{"compound": "monoclinic RbSiH2", "space_group": "C2", "system": "biaxially strained by +1% in the (100) plane", "method": "GGA-PBEsol", "ε_s": 6}
{"compound": "rhombohedral Li3WO3F3", "space_group": "R3", "method": "GGA-PBEsol", "ε_s": 11}
{"compound": "monoclinic Rb2Li2SnO4", "space_group": "C2/m", "method": "r²SCAN", "ε_s": 10}
{"compound": "cubic Cs2AgAlCl6", "space_group": "Fm-3m", "method": "r²SCAN+D3(BJ)", "ε_s": 8}
{"compound": "rhombohedral LaTlS2", "space_group": "R-3m", "method": "GGA-PBEsol", "ε_s": 22}
{"compound": "tetragonal LaLuCu2O2Se2", "space_group": "P4mm", "system": "biaxially strained by -2% in the (100) plane", "method": "r²SCAN", "ε_s": 19}
{"compound": "NaGeCl3", "space_group": "R3c", "system": "+1.5% biaxial strain in the (0001) plane", "method": "r²SCAN", "ε_s": 5}
{"compound": "monoclinic Na2YSbTe4", "space_group": "P2/m", "method": "GGA-PBEsol", "remark": "doubtful", "ε_s": 28}
{"compound": "monoclinic Rb6H4IBr", "space_group": "C2/m", "method": "r²SCAN", "ε_s": 7}
{"compound": "thortveitite (scandium disilicate)", "system": "biaxially strained by -3% in the (100) plane", "method": "r²SCAN", "ε_s": 10}
{"compound": "rhombohedral Sr2PAt", "space_group": "R-3m", "method": "r²SCAN", "ε_s": 11}
{"compound": "Mg2Zn3Se4Te", "space_group": "Imm2", "system": "at 2 GPa", "method": "GGA-PBEsol", "ε_s": 9}
{"compound": "InPS3Se", "space_group": "P1", "system": "-3% uniaxial strain along [001]", "method": "r²SCAN", "ε_s": 9}
{"compound": "triclinic ordered BeZn1.5Cd0.5Se2Te", "space_group": "P1", "method": "r²SCAN", "ε_s": 10}
{"compound": "monoclinic KAlTe2", "space_group": "C2", "method": "r²SCAN", "ε_s": 7}
{"compound": "SrZn2F6", "space_group": "C2/m", "system": "+1.2% biaxial strain in the (001) plane", "method": "GGA-PBEsol", "ε_s": 8}
{"compound": "triclinic SrCu2SiS3Se", "space_group": "P1", "system": "biaxially strained by +0.8% in the (001) plane", "method": "r²SCAN", "ε_s": 11}
{"compound": "Cd2Mg3ZnS6", "space_group": "Cm", "method": "GGA-PBEsol", "ε_s": 8}
{"compound": "rhombohedral Cd3BeS2Se2", "space_group": "R3m", "method": "GGA-PBEsol", "remark": "doubtful", "ε_s": 10}
{"compound": "monoclinic BeCdSe2", "space_group": "C2", "method": "r²SCAN", "ε_s": 10}
{"compound": "monoclinic CaAlInO4", "space_group": "P2_1/m", "method": "r²SCAN", "ε_s": 12}
{"compound": "elpasolite-type NaK2GaF6", "space_group": "Fm-3m", "method": "r²SCAN", "ε_s": 7}
{"compound": "InSeO3F", "space_group": "P21/m", "method": "GGA-PBEsol", "ε_s": 9}
{"compound": "tetragonal RbMgP", "space_group": "P4/nmm", "method": "GGA-PBEsol", "ε_s": 11}